Computed values

We ran transition-state theory on rev-vdW-DF2//r2SCAN+rVV10 on the reaction HfCp(NMe2)3 → C11H22HfN3* + H* (by C-H scission; HfCp(NMe2)3 = (cyclopentadienyl)tris(dimethylamido)hafnium) on clean W(110) surface (1.13 nm² cell, gas at 10 Pa) (remark: this method missed its lab check on sticking probabilities; crowded by its periodic images) and found that its log kb (base 10, backward reaction, s⁻¹) at 250 °C is 2.9 and its log10 γ (γ = reaction probability per collision) at 250 °C is 0.0. When the reaction Zr(NMe2)4 → C8H23N4Zr* + H* (by C-H scission, on the surface's metal atoms; Zr(NMe2)4 = tetrakis(dimethylamido)zirconium) at a full inhibitor layer of aniline (bound by aniline → C6H6N* + ½ H2; 4.5 per nm²) on bare (100) face of TiN (1.78 nm² cell, gas at 10 Pa) is calculated with transition-state theory on optB88-vdW//r2SCAN+rVV10 (remark: not checked against measurements; a higher saddle may lie on the way; an unconfirmed saddle; with estimated vibrations), the log kb (base 10, backward reaction, s⁻¹) at 250 °C is 7.5 and the log10 γ (γ = reaction probability per collision) at 250 °C is -31.8. When the reaction Hf(NMe2)4 → C8H23HfN4* + H* (by C-H scission; Hf(NMe2)4 = tetrakis(dimethylamido)hafnium) at a full inhibitor layer of butanal (bound by butanal → C4H7O* + ½ H2; 5.9 per nm²), less one molecule per cell, on clean Mo(110) surface (1.54 nm² cell, gas at 10 Pa) is calculated with transition-state theory on rev-vdW-DF2//r2SCAN+rVV10 (remark: not checked against measurements; a product has no bond to the surface, and might desorb; with estimated vibrations), the log kb (base 10, backward reaction, s⁻¹) at 250 °C is 1.8. When the reaction O-H* + SiCl4 → O-SiCl3* + HCl on non-crystalline Al₂O₃ with 7.2 surface OH groups per square nanometer (1.11 nm² cell, gas at 10 Pa) is calculated with transition-state theory on r2SCAN+rVV10 (remark: this method missed its lab check on sticking probabilities; a higher saddle may lie on the way; one patch of a glass that a learned potential made; other bonds change too; the slab has a lower form), the log kb (base 10, backward reaction, s⁻¹) at 250 °C is 2.9 and the log10 γ (γ = reaction probability per collision) at 250 °C is 0.0. We ran transition-state theory on rev-vdW-DF2//r2SCAN+rVV10 on the reaction AlH3(NMe3) → AlH2(NMe3)* + H* (AlH3(NMe3) = trihydrido(trimethylamine)aluminium) at a full inhibitor layer of aniline (bound by aniline → C6H6N* + ½ H2; 1.9 per nm²) on clean Ru(0001) surface (1.57 nm² cell, gas at 10 Pa) (remark: not checked against measurements; no path to this product was searched; with estimated vibrations) and found that its log kb (base 10, backward reaction, s⁻¹) at 250 °C is 12.6. When the reaction Hf(NMe2)4 → HfC8H24N4(H)* (in which the surface's O-H bond parts, with what it took from the surface in brackets; Hf(NMe2)4 = tetrakis(dimethylamido)hafnium) at a full inhibitor layer of hexafluoroacetylacetone (enol) (bound by Hhfac + OH* → C5HO2F6* + H2O; 2.5 per nm²) on non-crystalline HfO₂ with 6.7 surface OH groups per square nanometer (1.19 nm² cell, gas at 10 Pa) is calculated with transition-state theory on r2SCAN+rVV10 (remark: not checked against measurements; an unconfirmed saddle; one patch of a glass that a learned potential made; other bonds change too; with estimated vibrations), the log kb (base 10, backward reaction, s⁻¹) at 250 °C is 12.1. We ran transition-state theory on r2SCAN+rVV10 on the reaction HfCp(NMe2)3 → C11H22HfN3* + H* (by C-H scission; HfCp(NMe2)3 = (cyclopentadienyl)tris(dimethylamido)hafnium) at a full inhibitor layer of pivalic acid (bound by tBuCOOH → C5H9O2* + ½ H2; 3.4 per nm²) on clean Cu(111) surface (1.48 nm² cell, gas at 10 Pa) (remark: not checked against measurements; a product has no bond to the surface, and might desorb; an unconfirmed saddle; the inhibitors move aside, over an unknown barrier; with estimated vibrations) and found that its log kb (base 10, backward reaction, s⁻¹) at 250 °C is 7.2. When the reaction FC6H4NH2 → C6H5FN* + H* (by N-H scission, opening one of the surface's Si-N bonds) on amorphous Si₃N₄ with 4.3 NH₂ and 4.3 NH per 100 Å² of surface (1.16 nm² cell, gas at 10 Pa) is calculated with transition-state theory on optB88-vdW//r2SCAN+rVV10 (remark: r2SCAN+rVV10 missed its lab check on sticking probabilities; a lower path may exist; its edge-sharing tetrahedra may be unusually reactive; one patch of a glass that a learned potential made; the slab has a lower form), the log kb (base 10, backward reaction, s⁻¹) at 250 °C is 0.1.